1. a-Ga-Zn-O (cation ratio Ga:Zn = 1:1), Zn atom (bonded to 4 O; 3.50 Å from the defect) at an O vacancy holding one H (charge +1; as H on metal; the missing O was bonded to 2 Ga and 1 Zn; nearest metals Zn at 1.9 Å, Ga at 2.1 Å, Ga at 2.2 Å, Ga at 3.2 Å and Zn at 3.2 Å): HSE06 on r²SCAN geometries (remark: such values missed their lab check; a learned potential made the glass) quadrupole coupling C_Q of ⁶⁷Zn -28.3 MHz
2. a-In-Zn-O (cation ratio In:Zn = 1:3), Zn atom (bonded to 4 O; 3.54 Å from the defect) at interstitial H (charge +1; as a hydroxyl; nearest metals Zn at 2.3 Å, Zn at 2.4 Å, Zn at 2.5 Å, Zn at 2.6 Å and Zn at 2.7 Å): HSE06 on r²SCAN geometries (remark: such values missed their lab check; a learned potential made the glass; the sign means little, as η is near 1) quadrupole coupling C_Q of ⁶⁷Zn 19.0 MHz
3. amorphous mixed oxide of indium, gallium and zinc in the atomic proportions 3:1:2, Zn atom (bonded to 5 O at 1.95 to 2.12 Å), defect-free, quenched sample 4: r2SCAN meta-GGA (remark: such values missed their lab check; a learned potential made the glass) quadrupole coupling C_Q of ⁶⁷Zn -19.1 MHz, field-gradient asymmetry η 0.24
4. amorphous mixed oxide of indium, gallium and zinc in the atomic proportions 5:1:6, Zn atom (bonded to 5 O; 3.76 Å from the defect) at interstitial H (charge -1; as a hydroxyl; nearest metals Zn at 2.1 Å, In at 2.4 Å, Zn at 2.5 Å, Zn at 2.6 Å and Zn at 2.9 Å): LAK on r²SCAN geometries (remark: such values missed their lab check; a learned potential made the glass; the structure isn't a minimum in HSE06; it may ionize in a larger cell; metals trap two of the electrons, and in HSE06 such forms are almost never as stable as charge +1; includes a lasting rearrangement of the glass) quadrupole coupling C_Q of ⁶⁷Zn 18.0 MHz
5. InGaZnO₄ (amorphous), Zn atom (bonded to 4 O at 1.95 to 2.10 Å), defect-free, quenched sample 2: LAK on r²SCAN geometries (remark: such values missed their lab check; a learned potential made the glass) quadrupole coupling C_Q of ⁶⁷Zn 20.3 MHz
6. amorphous mixed oxide of indium, gallium and zinc in the atomic proportions 5:1:3, Zn atom (bonded to 5 O at 2.01 to 2.11 Å), defect-free, quenched sample 3: r2SCAN meta-GGA (remark: such values missed their lab check; a learned potential made the glass) quadrupole coupling C_Q of ⁶⁷Zn 21.0 MHz, field-gradient asymmetry η 0.17
7. amorphous mixed oxide of indium, gallium and zinc in the atomic proportions 2:2:1, Zn atom (bonded to 4 O; 2.84 Å from the defect) at interstitial H (charge -1; as a hydroxyl; nearest metals Zn at 2.5 Å, Ga at 2.5 Å, In at 2.8 Å, Zn at 2.8 Å and In at 3.0 Å): HSE06 on r²SCAN geometries (remark: such values missed their lab check; a learned potential made the glass; metals trap two of the electrons, and in HSE06 such forms are almost never as stable as charge +1) quadrupole coupling C_Q of ⁶⁷Zn 21.2 MHz
8. a-In-Zn-O (cation ratio In:Zn = 1:5), Zn atom (bonded to 4 O; 3.22 Å from the defect) at an O vacancy (charge +2; the missing O was bonded to 4 Zn; nearest metals Zn at 1.9 Å, Zn at 2.0 Å, Zn at 2.1 Å, Zn at 2.5 Å and Zn at 2.9 Å): HSE06 on r²SCAN geometries (remark: such values missed their lab check; a learned potential made the glass) quadrupole coupling C_Q of ⁶⁷Zn -17.0 MHz
9. amorphous mixed oxide of indium, gallium and zinc in the atomic proportions 1:1:4, Zn atom (with a share of the trapped electrons; neighbours O at 1.95, 2.00 and 2.06 Å; nearest metal In at 2.68 Å; 2.48 Å from the defect) at interstitial H (charge -1; as a hydroxyl; nearest metals Ga at 2.4 Å, Zn at 2.5 Å, Zn at 2.6 Å, Ga at 2.8 Å and Ga at 3.0 Å): HSE06 on r²SCAN geometries (remark: such values missed their lab check; a learned potential made the glass; it may ionize in a larger cell; metals trap two of the electrons, and in HSE06 such forms are almost never as stable as charge +1) quadrupole coupling C_Q of ⁶⁷Zn 20.0 MHz, field-gradient asymmetry η 0.52
10. amorphous mixed oxide of indium, gallium and zinc in the atomic proportions 2:1:2, Zn atom (bonded to 5 O at 1.96 to 2.46 Å), defect-free, quenched sample 3: HSE06 on r²SCAN geometries (remark: such values missed their lab check; a learned potential made the glass) quadrupole coupling C_Q of ⁶⁷Zn 17.7 MHz
11. amorphous mixed oxide of indium, gallium and zinc in the atomic proportions 1:3:2, Zn atom (bonded to 4 O; 3.50 Å from the defect) (the higher in coupling of 2 such) at an O vacancy holding one H (charge -1; as H on metal; the missing O was bonded to 3 Ga; nearest metals Ga at 1.4 Å, In at 2.1 Å, Zn at 2.4 Å, Ga at 3.3 Å and Ga at 3.4 Å): r2SCAN meta-GGA (remark: such values missed their lab check; a learned potential made the glass; metals trap two of the electrons, and in HSE06 such forms are almost never as stable as charge +1; the sign means little, as η is near 1) quadrupole coupling C_Q of ⁶⁷Zn 29.8 MHz, field-gradient asymmetry η 0.91
12. amorphous mixed oxide of indium, gallium and zinc in the atomic proportions 2:1:1, Zn atom (bonded to 4 O at 1.88 to 1.98 Å), defect-free, quenched sample 7: r2SCAN meta-GGA (remark: such values missed their lab check; a learned potential made the glass) quadrupole coupling C_Q of ⁶⁷Zn 13.3 MHz, field-gradient asymmetry η 0.88
13. a-Ga-Zn-O (cation ratio Ga:Zn = 1:5), Zn atom (bonded to 3 O; to 4 O without the defect; 1.70 Å from the defect) at an O vacancy (charge 0; the missing O was bonded to 2 Ga and 1 Zn; nearest metals Ga at 1.4 Å, Ga at 1.6 Å, Zn at 1.7 Å, Zn at 3.3 Å and Zn at 3.4 Å): r2SCAN meta-GGA (remark: such values missed their lab check; a learned potential made the glass) quadrupole coupling C_Q of ⁶⁷Zn 21.1 MHz, field-gradient asymmetry η 0.66
14. a-In-Zn-O (cation ratio In:Zn = 1:2), Zn atom (bonded to 4 O; 3.84 Å from the defect) at an O vacancy (charge +2; the missing O was bonded to 3 In and 2 Zn; nearest metals Zn at 2.2 Å, In at 2.4 Å, In at 2.4 Å, Zn at 2.4 Å and In at 2.6 Å): r2SCAN meta-GGA (remark: such values missed their lab check; a learned potential made the glass) quadrupole coupling C_Q of ⁶⁷Zn 31.4 MHz, field-gradient asymmetry η 0.23
15. amorphous mixed oxide of indium, gallium and zinc in the atomic proportions 1:3:6, Zn atom (bonded to 4 O; 3.65 Å from the defect) at interstitial H (charge +1; as a hydroxyl; nearest metals Zn at 2.4 Å, Zn at 2.5 Å, Zn at 2.7 Å, Ga at 2.9 Å and In at 2.9 Å): HSE06 on r²SCAN geometries (remark: such values missed their lab check; a learned potential made the glass) quadrupole coupling C_Q of ⁶⁷Zn 20.5 MHz
16. amorphous mixed oxide of indium, gallium and zinc in the atomic proportions 2:3:1, Zn atom (bonded to 4 O; 2.12 Å from the defect) at an O vacancy (charge +2; the missing O was bonded to 2 In, 1 Ga and 1 Zn; nearest metals Ga at 1.7 Å, Zn at 2.1 Å, In at 2.4 Å, In at 2.5 Å and In at 3.5 Å): LAK on r²SCAN geometries (remark: such values missed their lab check; a learned potential made the glass; includes a lasting rearrangement of the glass) quadrupole coupling C_Q of ⁶⁷Zn 22.6 MHz
17. amorphous mixed oxide of indium, gallium and zinc in the atomic proportions 4:2:3, Zn atom (bonded to 4 O at 1.89 to 2.11 Å), defect-free, quenched sample 3: r2SCAN meta-GGA (remark: such values missed their lab check; a learned potential made the glass; the sign means little, as η is near 1) quadrupole coupling C_Q of ⁶⁷Zn -25.1 MHz, field-gradient asymmetry η 0.98
18. amorphous In-Ga-Zn oxide (In:Ga:Zn = 1:1:2), Zn atom (bonded to 4 O at 1.93 to 2.11 Å) (the lower in coupling of 2 such), defect-free, quenched sample 2: r2SCAN meta-GGA (remark: such values missed their lab check; a learned potential made the glass) quadrupole coupling C_Q of ⁶⁷Zn -24.4 MHz, field-gradient asymmetry η 0.44
19. amorphous Ga-Zn oxide (Ga:Zn = 1:2), Zn atom (bonded to 4 O; 3.71 Å from the defect) at an O vacancy (charge 0; the missing O was bonded to 2 Ga and 2 Zn; nearest metals Ga at 1.6 Å, Ga at 1.7 Å, Zn at 2.6 Å, Zn at 2.8 Å and Zn at 3.3 Å): HSE06 on r²SCAN geometries (remark: such values missed their lab check; a learned potential made the glass; includes a lasting rearrangement of the glass) quadrupole coupling C_Q of ⁶⁷Zn 19.7 MHz